formula & symmetry & case & theory & energy difference ΔE with respect to the P4/mmm arrangement having 33% dissimilar-atom pairs [meV/atom] \\
\hline
FeCoAl₂ & P4/mmm, #123 & P4/mmm-ordered, unlike-pair fraction 67% & PBEsol & -3.405 \\